Computed values

Compound & Space group & Case & Method & Remark & Result \\
\hline
tetragonal InGe$_{3}$ & I4/mmm & - & r2SCAN-L & - & computed band gap 0.00 eV \\
monoclinic MgTi$_{5}$N$_{6}$ (010) & C2/m & thickness t = 13.4 Å & SevenNet-0 (machine-learned potential) & - & E$_{surf}$ 2.61 J m⁻² \\
L21 ZrCo$_{2}$Al (110) & - & thickness t = 6.4 Å & EAM (force field) & - & E$_{surf}$ 1.70 J m⁻² \\
rhombohedral La$_{2}$TeH$_{4}$ & R$\bar{3}$m & neutral $\mathrm{V_{La}}$ defect, vs. pure elements, 49 atoms/cell & PET-OMAD-S (machine-learned potential) & - & formation energy 5.93 eV \\
Cu6ZnO8 & Fm-3m & Mg substituting for Zn, 1 in 4 & DFT-r2SCAN & - & a-axis lattice constant 8.999 Å; average distance from the dopant site to its 8 nearest neighbors 2.202 Å; ΔV$_{atom}$/V$_{atom}$ -0.093 % \\
orthorhombic Ti$_{3}$Sn (110) & - & thickness t = 5.0 Å & DFT-HSE06 & doubtful: it includes the strain energy of another functional's geometry & E$_{surf}$ 1.66 J m⁻² \\
tetragonal AgZnGa & I4mm & $\mathrm{Al_{Zn}}$ defect, 1/9 substitution & DFT-r2SCAN & doubtful & substitution energy 0.16 eV \\
monoclinic Sn$_{5}$Se$_{5}$S (100) & C2/m & thickness t = 6.1 Å & DFT-r2SCAN & - & work function Φ 4.81 eV \\
IrCo$_{2}$Al & - & (110) film, about 7 Å thick, with gallium in place of the outermost aluminum & DFT-r2SCAN & - & magnetization M 1.04 Bohr magnetons per atom \\
hexagonal MnHgSe$_{2}$ & P6$_{3}$/mmc & neutral $\mathrm{V_{Se}}$ defect, cell size N$_{atoms}$ = 32 & DFT-HSE06 & - & net magnetic moment of the simulation cell (spin only) 26.44 μ_B; maximum atom-resolved spin moment 4.019 μ_B \\
ZrAg4 & - & (110) film, about 14 Å thick ({210} on the underlying cubic axes), with Au for the outermost Ag & vdW-DF-cx & - & computed band gap 0.00 eV \\
rhombohedral AuSnSb & R3 & $\mathrm{Zn_{Au}}$ defect (site 1 of 3), 1/12 substitution & DFT-PBEsol & - & electronic density of states near the Fermi level (within about 0.4 eV) 0.452 states/eV per atom \\
tetragonal CuIn$_{5}$ & I4/mcm & - & DFT-r2SCAN & - & electronic density of states near the Fermi level (within about 0.4 eV) 0.347 states/eV per atom \\
Pd2AuZn & Fm-3m & (110) surface, 8.8 Å film & DFT-PBEsol & - & computed band gap 0.00 eV \\
copper molybdate-III (010) & - & thickness t = 9.7 Å & DFT-HSE06 & not the ground state & E$_{surf}$ 0.62 J m⁻² \\
monoclinic Ag$_{2}$CuPSe$_{4}$ & C2 & - & B1WC & - & computed band gap 1.26 eV \\
purple plague (AuAl$_{2}$) & - & $\mathrm{Na_{Al}}$ defect, 6.25% Na-doped & DFT-HSE06 & - & electronic density of states near the Fermi level (within about 0.4 eV) 0.287 states/eV per atom \\
cubic TiNb$_{3}$ (110) & Fm$\bar{3}$m & thickness t = 4.6 Å & DFT-r2SCAN & - & mean nearest-neighbour distance 2.660 Å; film thickness measured between the outermost atomic centers 2.191 Å; minimum interatomic distance 2.649 Å \\
tetragonal Ba$_{3}$Mg$_{4}$Zn$_{4}$ & I$\bar{4}$2m & $\mathrm{K_{Ba}}$ defect, 1/9 substitution & DFT-r2SCAN & - & substitution energy 0.92 eV \\
monoclinic Al$_{2}$Se$_{5}$ & C2/m & - & DFT-r2SCAN & - & electron band mass 0.30 m₀ \\
Ni2GeO4 & Fd-3m & Si substituting for Ni, 1 in 8 & CAM-B3LYP & - & computed widest DOS gap near the Fermi level E$_{F}$ 4.584 eV; computed energy separation between the highest filled and lowest empty states 4.584 eV; net magnetic moment of the simulation cell (spin only) 14 μ_B; maximum atom-resolved spin moment 1.733 μ_B \\
tetragonal Nb$_{4}$WGe$_{3}$ (100) & I4/mcm & thickness t = 10.0 Å & DFT-HSE06 & - & electronic density of states near the Fermi level (within about 0.2 eV) 0.487 states/eV per atom \\
tetragonal Rh$_{2}$Ag$_{3}$AuZn$_{6}$ & I4mm & - & DFT-r2SCAN & - & density ρ 10.46 g/cm³; mean nearest-neighbour distance 2.649 Å; a-axis lattice constant 4.228 Å; lattice parameter c 19.87 Å; average nearest-neighbor distance around Au (CN = 14) 2.905 Å; average nearest-neighbor distance around Ag (CN = 14) 2.906 Å \\
hexagonal Sc$_{3}$RhAl$_{3}$Si$_{2}$ (10$\bar{1}$0) & P$\bar{6}$2m & thickness t = 17.1 Å & DFT-r2SCAN & - & mean nearest-neighbour distance 2.614 Å; film thickness measured between the outermost atomic centers 15.92 Å; minimum interatomic distance 2.523 Å \\
triclinic SrV$_{2}$P$_{4}$O$_{14}$ & P$\bar{1}$ & $\mathrm{Sb_{P}}$ defect (site 1 of 2), 1/8 substitution & DFT-PBEsol & - & a-axis lattice constant 4.912 Å; cell length b 7.293 Å; lattice parameter c 7.666 Å; average distance from the dopant site to its 4 nearest neighbors 1.909 Å; ΔV$_{atom}$/V$_{atom}$ 1.752 % \\
Sc6RuCo & I4/mmm & (100) surface, 4.4 Å film & DFT-PBEsol & - & electronic density of states near the Fermi level (within about 0.2 eV) 1.298 states/eV per atom; maximum atom-resolved spin moment 0.000 μ_B \\
orthorhombic In$_{5}$GaAs$_{3}$Sb$_{3}$ & Pmm2 & - & DFT-HSE06 & - & computed energy separation between the highest filled and lowest empty states 0.090 eV \\
LiSrP & P63/mmc & (11-20) surface, 10.9 Å film & rVV10 & doubtful: it includes the strain energy of another functional's geometry & E$_{surf}$ 1.03 J m⁻² \\
rhombohedral HfW$_{2}$C$_{2}$ & R$\bar{3}$m & - & DFT-r2SCAN & - & a-axis lattice constant 3.092 Å; lattice parameter c 22.35 Å \\
GaVO4 & C2/m & - & DFT-r2SCAN & - & formation enthalpy -2.31 eV per atom \\
Zn4SSe3 & Cm & neutral Zn vacancy (site 2 of 4), 32-atom cell, from the pure elements & DFT (LDA) & doubtful: it includes the strain energy of another functional's geometry & formation energy 3.39 eV \\
rhombohedral ordered Mg$_{0.2}$Cd$_{0.4}$Zn$_{0.4}$Se & R3m & neutral $\mathrm{Se_{i}}$ defect, vs. pure elements, 40 atoms/cell & DFT-PBEsol & - & formation energy 1.39 eV \\